First-principles data

- CoHf2N (Cmcm), under uniaxial strain of -1.6% in the [010] direction: PBEsol+DMFT largest screened d-shell local moment in the paramagnetic phase 0.303 μ_B, largest instantaneous d-shell magnetic moment 1.450 μ_B, quasiparticle mass enhancement 1/Z 1.332
- ThCr2Si2-type Ni2LaAs2: PBEsol+DMFT largest screened d-shell local moment in the paramagnetic phase 0.050 μ_B, largest instantaneous d-shell magnetic moment 0.976 μ_B, quasiparticle mass enhancement 1/Z 1.192